1. tetragonal ZnAs2O4 in P4_2/mbc, no. 135, temp. 600 K: r2SCAN meta-GGA lattice contribution to the thermal conductivity along a within one grain of size 100 nm 1.1 W/mK, lattice contribution to the thermal conductivity along b within one grain of size 100 nm 1.1 W/mK, intragranular κ_lat along the c axis (grain size 100 nm) 2.4 W/mK
2. orthorhombic Tm2BaS4 in Pnma, no. 62, temp. 600 K: r2SCAN+rVV10 lattice contribution to the thermal conductivity along a within one grain of size 100 nm 1.1 W/mK, lattice contribution to the thermal conductivity along b within one grain of size 100 nm 2.2 W/mK, intragranular κ_lat along the c axis (grain size 100 nm) 1.2 W/mK
3. tetragonal PdF2, temp. 300 K: r2SCAN meta-GGA lattice contribution to the thermal conductivity along a within one grain of size 100 nm 6.5 W/mK, lattice contribution to the thermal conductivity along b within one grain of size 100 nm 6.5 W/mK, intragranular κ_lat along the c axis (grain size 100 nm) 10 W/mK
4. rhombohedral IrAlF6 in R-3, no. 148, temp. 600 K: r2SCAN meta-GGA lattice contribution to the thermal conductivity along a within one grain of size 100 nm 5.8 W/mK, lattice contribution to the thermal conductivity along b within one grain of size 100 nm 5.8 W/mK, intragranular κ_lat along the c axis (grain size 100 nm) 7.5 W/mK
5. trigonal RuRhBaO6 in P312, no. 149, temp. 300 K: r2SCAN meta-GGA lattice contribution to the thermal conductivity along a within one grain of size 100 nm 5.8 W/mK, lattice contribution to the thermal conductivity along b within one grain of size 100 nm 5.8 W/mK, intragranular κ_lat along the c axis (grain size 100 nm) 2.1 W/mK
6. tetragonal AlCuS2 in P-4m2, no. 115, temp. 300 K: r2SCAN meta-GGA lattice contribution to the thermal conductivity along a within one grain of size 100 nm 5.9 W/mK, lattice contribution to the thermal conductivity along b within one grain of size 100 nm 5.9 W/mK, intragranular κ_lat along the c axis (grain size 100 nm) 2.8 W/mK
7. rhombohedral CaSrTeSe in R3m, no. 160, temp. 600 K: r2SCAN+rVV10 lattice contribution to the thermal conductivity along a within one grain of size 100 nm 2.1 W/mK, lattice contribution to the thermal conductivity along b within one grain of size 100 nm 2.1 W/mK, intragranular κ_lat along the c axis (grain size 100 nm) 2.2 W/mK
8. rhombohedral Ba3SeF3 in R-3, no. 148, temp. 300 K: r2SCAN+rVV10 lattice contribution to the thermal conductivity along a within one grain of size 100 nm 1.7 W/mK, lattice contribution to the thermal conductivity along b within one grain of size 100 nm 1.7 W/mK, intragranular κ_lat along the c axis (grain size 100 nm) 1.9 W/mK
9. Ba3Hf2O7 in I4/mmm, at 600 K: r2SCAN meta-GGA lattice contribution to the thermal conductivity along a within one grain of size 100 nm 2.2 W/mK, lattice contribution to the thermal conductivity along b within one grain of size 100 nm 2.2 W/mK, intragranular κ_lat along the c axis (grain size 100 nm) 1.3 W/mK
10. monoclinic GaCaF5 in C2/c, no. 15, temp. 300 K: r2SCAN meta-GGA lattice contribution to the thermal conductivity along a within one grain of size 100 nm 2.7 W/mK, lattice contribution to the thermal conductivity along b within one grain of size 100 nm 1.9 W/mK, intragranular κ_lat along the c axis (grain size 100 nm) 2.6 W/mK
11. monoclinic RuPtSr2O6 in C2/m, no. 12, temp. 300 K: r2SCAN meta-GGA lattice contribution to the thermal conductivity along a within one grain of size 100 nm 2.5 W/mK, lattice contribution to the thermal conductivity along b within one grain of size 100 nm 3.9 W/mK, intragranular κ_lat along the c axis (grain size 100 nm) 4.4 W/mK
12. B6O in R-3m, at 600 K: r2SCAN meta-GGA lattice contribution to the thermal conductivity along a within one grain of size 100 nm 38 W/mK, lattice contribution to the thermal conductivity along b within one grain of size 100 nm 38 W/mK, intragranular κ_lat along the c axis (grain size 100 nm) 29 W/mK
13. Ca3SF3 in R-3, at 600 K: r2SCAN meta-GGA lattice contribution to the thermal conductivity along a within one grain of size 100 nm 1.9 W/mK, lattice contribution to the thermal conductivity along b within one grain of size 100 nm 1.9 W/mK, intragranular κ_lat along the c axis (grain size 100 nm) 2.2 W/mK
14. tetragonal BiCa2Sr2SbO in I4mm, no. 107, temp. 600 K: r2SCAN+rVV10 lattice contribution to the thermal conductivity along a within one grain of size 100 nm 1.6 W/mK, lattice contribution to the thermal conductivity along b within one grain of size 100 nm 1.6 W/mK, intragranular κ_lat along the c axis (grain size 100 nm) 0.49 W/mK
15. trigonal HfLaSbO6 in P-31c, no. 163, temp. 300 K: r2SCAN meta-GGA lattice contribution to the thermal conductivity along a within one grain of size 100 nm 4.3 W/mK, lattice contribution to the thermal conductivity along b within one grain of size 100 nm 4.3 W/mK, intragranular κ_lat along the c axis (grain size 100 nm) 3.3 W/mK
16. monoclinic K2Co3V2O10H2 in C2/m, no. 12, temp. 300 K: r2SCAN+U lattice contribution to the thermal conductivity along a within one grain of size 100 nm 1.4 W/mK, lattice contribution to the thermal conductivity along b within one grain of size 100 nm 3.0 W/mK, intragranular κ_lat along the c axis (grain size 100 nm) 3.2 W/mK